[ωB97X-D3(BJ)] transition state of the gas-phase abstraction Ni(dmap)2 + H → Ni(CH3N(CH3)CHCH(CH3)O)(dmap) + H2, doublet path; dmap: 1-dimethylamino-2-propoxide (remark: spin-contaminated): r_C–H (breaking bond) = 1.37 angstrom, Mayer bond order (MBO) of the C–H bond being broken = 0.45, forming H–H bond length = 0.96 angstrom, Mayer bond order of the forming H-H bond = 0.52
[ωB97X-D3(BJ)] transition state of the gas-phase abstraction Ru(cymene)(chd) + H → Ru(cyclo[C(CH(CH2)(CH3))CHCHC(CH3)CHCH])(chd) + H2, doublet path; chd: 1,3-cyclohexadiene, cymene: p-cymene: r_C–H (breaking bond) = 1.40 angstrom, Mayer bond order (MBO) of the C–H bond being broken = 0.43, forming H–H bond length = 0.93 angstrom, Mayer bond order of the forming H-H bond = 0.55
[ωB97X-D3(BJ)] the gas-phase oxidative addition Co(CO)2(NO) + CH4 → CoH(CH3)(CO)2(NO): C–H bond length (reacting bond, second reactant) = 1.10 angstrom, Mayer's bond order for the reacting carbon-hydrogen bond in the second-listed reactant = 1.00, net atomic charge of C in the second reactant from Hirshfeld analysis = -0.17 e
[ωB97X-D3(BJ)] the gas-phase abstraction SiCl(CH3)3 + H → SiCl(CH2)(CH3)2 + H2: length of the reacting C–H bond in the first reactant = 1.10 angstrom, Mayer bond order in reactant 1 of the C–H bond involved in the reaction = 0.93, q_Hirshfeld(C) at the reaction site in the first reactant = -0.24 e
[ωB97X-D3(BJ)] reactant complex of the gas-phase abstraction Ru(EtCp)2 + H → Ru(cyclo[C(CH2CH2)CHCHCHCH])(EtCp) + H2, doublet state: C–H distance (bond broken in the reaction) = 1.10 angstrom, C–H Mayer BO (bond cleaved in the reaction) = 0.97, H–H distance (bond formed in the reaction) = 4.57 angstrom, H–H Mayer bond order (bond formed in the reaction) = 0.00
[ωB97X-D3(BJ)] gas-phase abstraction Ru(EtCp)(dmpd) + OH → Ru(cyclo[C(CHCH3)CHCHCHCH])(dmpd) + H2O, dmpd: 2,4-dimethylpentadienyl: length of the reacting C–H bond in the first reactant = 1.10 angstrom, Mayer bond order in reactant 1 of the C–H bond involved in the reaction = 0.94, Hirshfeld atomic charge on ruthenium in reactant 1 = 0.34 e, q_Hirshfeld(C) at the reaction site in the first reactant = -0.07 e
[ωB97X-D3(BJ)] gas-phase abstraction Pt(MeCp)(CH3)3 + CH3 → Pt(MeCp)(CH2)(CH3)2 + CH4: length of the reacting C–H bond in the first reactant = 1.10 angstrom, Mayer bond order in reactant 1 of the C–H bond involved in the reaction = 0.96, Hirshfeld atomic charge on platinum in reactant 1 = 0.49 e, q_Hirshfeld(C) at the reaction site in the first reactant = -0.22 e
[PBE0-D3(BJ)] gaseous SiI(CH3)3: C-H bond distance = 1.09 angstrom, Si-C bond distance = 1.86 angstrom, Si-I bond distance = 2.48 angstrom